DFT results

When a pair made of the N interstitial and a substitutional Ti impurity at the Hf site in monoclinic HfO2 (P21/c) (net spin moment: 0 μB for charge +3, 1 μB for charge +2, metastable defect configuration for charge +2) is calculated with HSE06 (remark: it has rearranged away from the named sites; the host also self-traps holes; such energies were too low in their lab check), the vertical transition energy for radiative hole capture, initial charge state +2 is 2.14 eV and the vertical excitation energy from the VBM to the defect level, initial charge state +3 is 4.28 eV.
We ran HSE06 on a pair made of a substitutional Si impurity at the As site and a Ga-on-As antisite in GaAs (charge +1, spin 1, about Cs symmetry, nucleus: As with 4 Ga at 2.42 to 2.47 Å, 4.03 Å from the atom with the most spin, mean of 2 alike) (remark: the ground state is unsure; the sign means little, as η is near 1) and found that its CQ(⁷⁵As) is -28.8 MHz and its asymmetry parameter of the electric-field-gradient (EFG) tensor is 0.96.